DFT results

Within r2SCAN+rVV10 with PBEsol's Born charges and ε∞, a (001) superlattice of perovskite SrTiO3 and CaTiO3 (1 and 1 cation planes in turn, stress-free, space group Pmc21, pseudocubic axes a ≤ b, single domain at 0 K and fixed strain) (remark: this method missed its lab check; the cell is polar, so this may be a frozen ferroelectric's response; omits the quantum motion that keeps real SrTiO3 non-polar) is found to have a mean static relative permittivity of 200, an ε_⊥(ω = 0) normal to the layers of 358, an ε_a(0) of 121, a b-axis static dielectric constant of 121 and a static dielectric constant along c of 358. Within DFT (LDA), SrTiO3 in the perovskite structure with 1 La and 1 Al substituting for Sr and Ti, respectively, per 4 f.u. (lowest arrangement found, (001) film at -3% biaxial strain, space group P2, pseudocubic axes a ≤ b, single domain at 0 K and fixed strain) (remark: the same calculation in r2SCAN+rVV10 missed its lab check; for one orientation of the dopants; omits the quantum motion that keeps real SrTiO3 non-polar) is found to have a mean static relative permittivity of 61.7, a static ε_r perpendicular to the film surface of 88.8, an ε_a(0) of 41.7, a b-axis static dielectric constant of 54.5 and a static dielectric constant along c of 88.8. t-phase (P42/nmc) HfO2 with La and Al dopants on 6.25% and 6.25% of the cation sites and compensating vacancies on 3.12% of the O sublattice (stress-free, one quasi-random Hf28La2Al2O62 cell) was studied in DFT-HSE06 (remark: the same calculation in r2SCAN+rVV10 missed its lab check; the tetragonal cell is distorted, and is tetragonal only on average), where its mean static dielectric constant at fixed strain equals 25.1, its lowest principal static κ at fixed strain equals 22.5, its intermediate principal static κ at fixed strain equals 25.9 and its highest principal static relative permittivity at constant strain equals 26.8. Within DFT-r2SCAN, monoclinic ZrO2, space group P21/c, doped with gadolinium (6.25% of cation sites) and containing 1.56% compensating oxygen vacancies (clamped to the polar phase's (111) plane at +1% biaxial strain, in its own lowest orientation, one quasi-random Zr30Gd2O63 cell) (remark: not checked against measurements) is found to have a mean static dielectric constant at fixed strain of 21.4, an out-of-plane static permittivity at fixed strain, long axis about 55° and twofold axis about 55° from the film normal, with the normal inside the obtuse monoclinic angle of 22.4, an average high-frequency dielectric constant ε_∞ of 4.95, a lowest principal static κ at fixed strain of 18.9, an intermediate principal static κ at fixed strain of 22.1 and a highest principal static relative permittivity at constant strain of 23.1. tetragonal ZrO2 (P42/nmc) (clamped to the polar phase's (011) plane at -3% biaxial strain, in its own lowest orientation) was studied in r2SCAN+rVV10 (remark: this method missed its lab check), where its mean static dielectric constant at fixed strain equals 33.4, its static relative permittivity perpendicular to the film plane, strain held fixed, 4-fold axis inclined about 45° to the normal equals 36.0, its lowest principal static κ at fixed strain equals 17.3, its intermediate principal static κ at fixed strain equals 36.8 and its highest principal static relative permittivity at constant strain equals 46.1. Within DFT-PBEsol, monoclinic HfO2, space group P21/c, doped with aluminum (6.25% of cation sites) and containing 1.56% compensating oxygen vacancies (clamped to the polar phase's (001) plane at +1% biaxial strain, in its own lowest orientation, one quasi-random Hf30Al2O63 cell) (remark: not checked against measurements) is found to have a mean static dielectric constant at fixed strain of 17.6, a low-frequency clamped dielectric constant normal to the film, long and twofold axes in-plane of 20.4, an average high-frequency dielectric constant ε_∞ of 4.83, a lowest principal static κ at fixed strain of 14.9, an intermediate principal static κ at fixed strain of 17.6 and a highest principal static relative permittivity at constant strain of 20.5. tetragonal (P42/nmc) HfO2 with Dy on 12.5% of the cation sites and compensating vacancies on 3.12% of the O sites (stress-free, one quasi-random Hf28Dy4O62 cell) was studied in DFT-PBEsol (remark: the same calculation in r2SCAN+rVV10 missed its lab check; the tetragonal cell is distorted, and is tetragonal only on average; the cell is held, and may deform if free), where its mean static dielectric constant at fixed strain equals 30.8, its lowest principal static κ at fixed strain equals 28.1, its intermediate principal static κ at fixed strain equals 31.2 and its highest principal static relative permittivity at constant strain equals 33.0. Gd–Ti co-doped polar o-phase HfO2 (Pca2_1) with Gd on 6.25% and Ti on 3.12% of cation sites, compensated by vacancies on 1.56% of O sites (stress-free, one quasi-random Hf29Gd2TiO63 cell) was studied in DFT-HSE06, where its mean static dielectric constant at fixed strain equals 23.1, its clamped static relative permittivity along a (long axis) equals 19.1, its static dielectric tensor component ε_22 at constant strain equals 23.6 and its static dielectric constant along the polar c axis at fixed strain equals 26.5. rock-salt MgO with 2 Be for Mg in 16 formula units (lowest arrangement found, stress-free, space group Cc, pseudocubic axes a ≤ b ≤ c, single domain at 0 K and fixed strain) was studied in DFT-PBEsol (remark: the same calculation in r2SCAN+rVV10 missed its lab check; r2SCAN+rVV10 misses the rise in permittivity seen in real (Be,Mg)O films), where its mean static relative permittivity equals 10.2, its ε_a(0) equals 10.2, its b-axis static dielectric constant equals 10.3 and its static dielectric constant along c equals 10.1. HfO2 (monoclinic, P21/c) (clamped to the polar phase's (011) plane at -2% biaxial strain, in its own lowest orientation) was studied in DFT (LDA) (remark: not checked against measurements), where its mean static dielectric constant at fixed strain equals 19.2, its static permittivity normal to the film (at fixed strain, with its long axis at about 45° to the film's normal, its twofold axis in the film's plane and the normal within its acute angle) equals 17.1, its average high-frequency dielectric constant ε_∞ equals 4.96, its lowest principal static κ at fixed strain equals 15.0, its intermediate principal static κ at fixed strain equals 19.4 and its highest principal static relative permittivity at constant strain equals 23.3. t-phase Hf0.5Zr0.5O2 (P42/nmc) with 18.8% Bi (cation-site basis) and 4.69% compensating O vacancies (O-site basis) (stress-free, one quasi-random Hf13Zr13Bi6O61 cell) was studied in DFT-r2SCAN (remark: the same calculation in r2SCAN+rVV10 missed its lab check; the tetragonal cell is distorted, and is tetragonal only on average), where its mean static dielectric constant at fixed strain equals 39.1, its lowest principal static κ at fixed strain equals 33.9, its intermediate principal static κ at fixed strain equals 38.6 and its highest principal static relative permittivity at constant strain equals 44.7. a coherent rutile TiO2/HfO2 multilayer with periodic (001) stacking (1 and 1 cation planes in turn, stress-free, space group Cmm2, the ideal rutile cell's axes a ≤ b, single domain at 0 K and fixed strain) was studied in r2SCAN+rVV10 with PBEsol's Born charges and ε∞ (remark: this method missed its lab check; the cell is polar, so this may be a frozen ferroelectric's response; undoped rutile TiO2 comes out much too soft), where its mean static relative permittivity equals 34.2, its ε_⊥(ω = 0) normal to the layers equals 30.3, its ε_a(0) equals 36.2, its b-axis static dielectric constant equals 36.2 and its static dielectric constant along c equals 30.3. (Sc, Nb) co-doped SrTiO3 perovskite (1 Sc and 1 Nb on Ti sites per 4 f.u.) (lowest arrangement found, stress-free, space group P1, pseudocubic axes a ≤ b ≤ c, single domain at 0 K and fixed strain) was studied in DFT (LDA) (remark: the same calculation in r2SCAN+rVV10 missed its lab check; functionals disagree on how polar it is; the cell is polar, so this may be a frozen ferroelectric's response; omits the quantum motion that keeps real SrTiO3 non-polar), where its mean static relative permittivity equals 295, its ε_a(0) equals 319, its b-axis static dielectric constant equals 456 and its static dielectric constant along c equals 111. Within DFT (LDA), a coherent rutile TiO2/GeO2 multilayer with periodic (001) stacking (5 and 1 cation planes in turn, stress-free, space group C2/m, the ideal rutile cell's axes a ≤ b, single domain at 0 K and fixed strain) (remark: the same calculation in r2SCAN+rVV10 missed its lab check; undoped rutile TiO2 comes out much too soft) is found to have a mean static relative permittivity of 132, an ε_⊥(ω = 0) normal to the layers of 141, an ε_a(0) of 128, a b-axis static dielectric constant of 128 and a static dielectric constant along c of 141. Within DFT-PBEsol, Ca2TiO4 (Ruddlesden-Popper) ((001) film at 0% biaxial strain, space group Pbca, the ideal Ruddlesden-Popper cell's axes a ≤ b, single domain at 0 K and fixed strain) (remark: the same calculation in r2SCAN+rVV10 missed its lab check) is found to have a mean static relative permittivity of 63.3, a static ε_r perpendicular to the film surface of 18.6, an ε_a(0) of 85.6, a b-axis static dielectric constant of 85.6 and a static dielectric constant along c of 18.6. Within DFT-r2SCAN, t-phase Hf0.25Zr0.75O2 (P42/nmc) with 3.12% Sr (cation-site basis) and 1.56% compensating O vacancies (O-site basis) (stress-free, one quasi-random Zr24Hf7SrO63 cell) (remark: the same calculation in r2SCAN+rVV10 missed its lab check; the tetragonal cell is distorted, and is tetragonal only on average) is found to have a mean static dielectric constant at fixed strain of 40.5, a lowest principal static κ at fixed strain of 25.2, an intermediate principal static κ at fixed strain of 45.8 and a highest principal static relative permittivity at constant strain of 50.5.